Computed values

We ran GGA-PBEsol on CoPd in P-6m2 and found that its V/N is 12.8 Å^3/atom.
When ilmenite-type LiNbO3 in R-3, No. 148 (at 4 GPa) is calculated with PET-OMAD-S (machine-learned potential), the lowest Γ-point phonon frequency excluding acoustic modes (imaginary reported as negative) is 169.8 1/cm.
We ran r²SCAN on chalcopyrite CdSnAs2 and found that its V/N is 28.4 Å^3/atom.
We ran GGA-PBE on HfGeSi4N8 in I-4, No. 82 (+1.5% uniaxial strain along [001]) and found that its electron band mass is 0.55 m_0.
When BeAl in R-3m, No. 166 is calculated with revPBE, the V/N is 13.1 Å^3/atom.
When VWC2 in P3m1, No. 156 (on the lattice of TaWC2) is calculated with GGA-PBE, the density of states at the Fermi level is 0.748 states/eV per atom and the mean magnitude of the group velocity on the Fermi surface is 2.982 10⁵ m/s.
We ran optB88-vdW on Ir2PtNiAl4 in Pm and found that its theoretical energy gap is 0.00 eV.
When Al2SiGeO7 in Cm is calculated with HSEsol, the theoretical energy gap is 5.58 eV.